Simulation summary

Task: estimate the r2SCAN+U+rVV10 result for CdCl2-type nickel iodide (300 K).
Answer: cubic forces at classical thermal displacements percent of harmonic 21, four phonon percent of heat carrying phonons scattering 12 and tunnelling percent of conductivity 1

Q: What does r²SCAN give for barium cerium manganese sulfide (BaCe2MnS5) in I4/mcm, tetragonal?
A: The net moment is 0.2 μB per atom.

Task: estimate the r2SCAN with spin–orbit coupling result for n-type conduction in ordered InTe0.5Se0.5 in P-6m2, hexagonal (remark: The undoped crystal's own electrons and holes change the coefficient by 10 μV/K or more up to 10¹⁸ per cm³ at 600 K and up to 10¹⁹ at 900 K, and the second set's often at heavier doping and lower temperature too. Those values hang on the gap, and on giving electrons and holes the same relaxation time. r2SCAN usually makes a gap too narrow. HSE06 gives these bands a gap of 0.59 eV).
Answer: highest power factor over relaxation time (with a coefficient of at least 100 microvolt per K, 900 K) 5.5 ×10¹⁰ W/(m K² s)

Q: What does r2SCAN+U give for FeB2O4 in P-1, triclinic (300 K)?
A: The cubic forces at classical thermal displacements percent of harmonic is 11, the four phonon percent of heat carrying phonons scattering is 7 and the tunnelling percent of conductivity is 3.

Task: estimate the r2SCAN+U result for Sr2FeF7 in P21/c.
Answer: mean phonon frequency (Sr) 143 cm-1, mean phonon frequency (Fe) 264 cm-1 and mean phonon frequency (F) 281 cm-1

Task: estimate the HSE06 with spin–orbit coupling result for holes in Mo2Sb2O11 in R-3m, rhombohedral.
Answer: Seebeck coefficient at 300 K (doping 1e+18 per cm³) 720 μV/K, Seebeck coefficient at 300 K (doping 1e+19 per cm³) 522 μV/K, Seebeck coefficient at 300 K (doping 1e+20 per cm³) 330 μV/K and Seebeck coefficient at 300 K (doping 1e+21 per cm³) 176 μV/K

Task: estimate the r²SCAN result for SnBiSbO6 in P-31c, trigonal.
Answer: electronic permittivity 4.67, ionic permittivity 19.1, refractive index 2.16, birefringence 0.032, reflectance below the gap 0.135 and electronic polarisability 16.2 Å³ per formula unit

Task: estimate the r²SCAN result for zircon-type lutetium orthovanadate in I4_1/amd, tetragonal.
Answer: strongest Raman line 922 cm-1, strongest Raman line percent of area 39, strongest Raman line efficiency 520 ×10⁻⁹ per cm per sr, total Raman efficiency 1300 ×10⁻⁹ per cm per sr and mean electronic permittivity 4.14